Simulation summary

At the EV93 level, Cd₂Pb₄TeSSe₄ [C2] ((100)-plane biaxial strain: +0.8%) shows a computed lowest direct band-gap energy E_dir of 0.985 eV.
At the hybrid DFT (HSE06) level, cesium copper iodide (Cs₃Cu₂I) [P4/mmm] (in the Cs₃Au₂I lattice) shows a computed lowest direct band-gap energy E_dir of 1.470 eV.
According to PBE0-1/3, C₅H₅NTe₃ [P1̄] has a computed lowest direct band-gap energy E_dir of 1.848 eV.
According to hybrid DFT (HSE06), CdCaC₂O₆ [R3̄] has a computed lowest direct band-gap energy E_dir of 6.317 eV and a median energy of optical transitions of 12.90 eV.